Crystal, Case, Method, Remark, "Lower-bound log₁₀ uptake-rate ratio, oxidised TiN/SiO2, at 150 °C", Upper bound on log10(r_ox-TiN/r_SiO2) at 150 °C
"TiN(111) with a full O layer on the sites of the next N layer and one third of the O terminated by H, versus amorphous SiO2 (4.1 OH/nm²)", "initial uptake of HfCl4 after the inhibitor acetic acid (100 Pa; a full layer wherever it stays), precursor at 10 Pa", transition-state theory on r²SCAN+rVV10 (no better than guessing on published processes), "this method missed its lab check on sticking probabilities; first steps on ideal surfaces, not a film's selectivity; one patch of a glass that a learned potential made; the limits are for a further step that takes 1 s or no time; the slab has a lower form; this approach missed its lab check on selectivity; uptake on SiO2 may be too low; uptake on oxidised TiN is rough", 0.0, 2.5